| formula | space group | system | functional | remark | surface energy [J m⁻²] |
|---|---|---|---|---|---|
| Zn5S2Se2Te(11-20) surface | R3m | 7.9 Å film | PBEsol | - | 0.32 |
| IrTe2 (iridium ditelluride) | C2/m | (010) slab, 8.0 Å film | PBE | doubtful: it includes the strain energy of another functional's geometry | 0.98 |